First-principles data

[SOGGA] orthorhombic YPd6Zn5(010) [Cmmm], 18.5-Å-thick slab: work function = 4.36 eV
[r²SCAN+rVV10] tetragonal PtNi2CuAl4(110) [P4mm], 10.3-Å-thick slab: work function = 4.85 eV
[HISS] orthorhombic LaPtGe2(001) [Cmcm], 6.6-Å-thick slab: work function = 3.91 eV
[HISS] monoclinic IrSbAs(001) [P2_1/c], 5.9-Å-thick slab: work function = 4.73 eV
[LDA] tetragonal ordered YGa0.2Al0.8(110) [P4/mmm], 10.1-Å-thick slab: work function = 3.57 eV
[LDA] cubic ScTiCo2(110) [Fm-3m], 6.4-Å-thick slab: work function = 3.71 eV
[PBEsol] tetragonal Y2ZnIn(110) [P4/mmm], 5.1-Å-thick slab: work function = 3.51 eV
[LDA] monoclinic Sr2AgAl(010) [P2_1/m], 9.3-Å-thick slab: work function = 2.24 eV
[r²SCAN+SOC] tetragonal Hf2PdCu(110) [P4/mmm], 9.2-Å-thick slab: work function = 4.07 eV
[PBEsol] Pd6Cu5Ge [Cmmm], (010) surface, 6.3 Å film: work function = 4.94 eV
[r²SCAN+D3(BJ)] YNbSi [P4/nmm], (100) surface, 9.9 Å film: work function = 3.66 eV
[PBEsol] tetragonal NbMo4(101) [I4/m], 8.6-Å-thick slab: work function = 3.94 eV
[OFR2] cubic IrRhZnAl(110) [F-43m], 10.5-Å-thick slab: work function = 4.77 eV
[r2SCAN] In3Se2S2 [C2/m], (010) surface, 5.8 Å film: work function = 5.56 eV
[r2SCAN] monoclinic MnPt6Ni5(001) [P2/m], 19.4-Å-thick slab (remark: doubtful): work function = 5.04 eV
[HSE06] tetragonal U2Co2In(100) [P4/mbm], 3.7-Å-thick slab: work function = 3.37 eV